DFT results

We ran r²SCAN+rVV10 on layered hexagonal GaN co-doped with 4.17 cat% Zn and 4.17 cat% Sn, held flat (no applied stress, one SQS realization with cell contents Ga₄₄Zn₂Sn₂N₄₈) and found that its effective coordination number of Ga is 3.5, its mean bond length of Ga is 1.935 Å, its effective coordination number of Zn is 3.3, its mean bond length of Zn is 1.992 Å, its effective coordination number of Sn is 4.4 and its mean bond length of Sn is 2.076 Å.
We ran r²SCAN+rVV10 on GaN in the flat-layer P6_3/mmc-type hexagonal structure (planarity imposed), 8.33% of cation sites occupied by Fe (no applied stress, one SQS realization with cell contents Ga₄₄Fe₄N₄₈) and found that its effective coordination number of Ga is 3.6, its mean bond length of Ga is 1.941 Å, its effective coordination number of Fe is 3.6, its mean bond length of Fe is 1.971 Å, its effective coordination number of N is 3.6 and its mean bond length of N is 1.943 Å.
We ran r²SCAN+rVV10 on Be+Hf co-substituted GaN in the zinc blende structure (cation site fractions: Be 12.5%, Hf 12.5%) (no applied stress, one SQS realization with cell contents Ga₃₆Be₆Hf₆N₄₈) and found that its effective coordination number of Ga is 4.0, its mean bond length of Ga is 1.948 Å, its effective coordination number of Hf is 4.0, its mean bond length of Hf is 2.033 Å, its effective coordination number of Be is 3.9 and its mean bond length of Be is 1.819 Å.
We ran r²SCAN+rVV10 on layered hexagonal (held flat) GaN with Mg on 16.7% of the cation sites and Zr on 16.7% of the cation sites (clamped to the wurtzite phase's (0001) plane at 0% biaxial strain, one quasi-random Ga32Mg8Zr8N48 cell) and found that its effective coordination number of Ga is 3.2, its mean bond length of Ga is 1.873 Å, its effective coordination number of Mg is 3.5, its mean bond length of Mg is 1.996 Å, its effective coordination number of Zr is 4.0 and its mean bond length of Zr is 2.047 Å.
We ran r²SCAN+rVV10 on layered hexagonal (held flat) GaN with Sr on 16.7% of the cation sites and Ge on 16.7% of the cation sites (stress-free, one quasi-random Ga32Sr8Ge8N48 cell) and found that its effective coordination number of Ga is 3.5, its mean bond length of Ga is 1.955 Å, its effective coordination number of Sr is 4.6, its mean bond length of Sr is 2.420 Å, its effective coordination number of Ge is 4.0 and its mean bond length of Ge is 1.907 Å.
When rock salt GaN with Li on 8.33% of the cation sites and Ta on 8.33% of the cation sites (stress-free, one quasi-random Ga40Li4Ta4N48 cell) is calculated with r²SCAN+rVV10, the effective coordination number of Ga is 5.8, the mean bond length of Ga is 2.102 Å, the effective coordination number of Ta is 5.6, the mean bond length of Ta is 2.075 Å, the effective coordination number of Li is 5.9 and the mean bond length of Li is 2.217 Å.
When zinc blende GaN with Be on 16.7% of the cation sites and Si on 16.7% of the cation sites (stress-free, one quasi-random Ga32Be8Si8N48 cell) is calculated with r²SCAN+rVV10, the effective coordination number of Ga is 3.9, the mean bond length of Ga is 1.931 Å, the effective coordination number of Si is 4.0, the mean bond length of Si is 1.765 Å, the effective coordination number of Be is 3.8 and the mean bond length of Be is 1.789 Å.
When chromium-doped GaN, rocksalt phase, doping level 16.7% of cation sites (no applied stress, one SQS realization with cell contents Ga₄₀Cr₈N₄₈) is calculated with r²SCAN+rVV10 (remark: an electronic state is unsure), the effective coordination number of Ga is 6.0, the mean bond length of Ga is 2.103 Å, the effective coordination number of Cr is 6.0, the mean bond length of Cr is 2.099 Å, the effective coordination number of N is 6.0 and the mean bond length of N is 2.102 Å.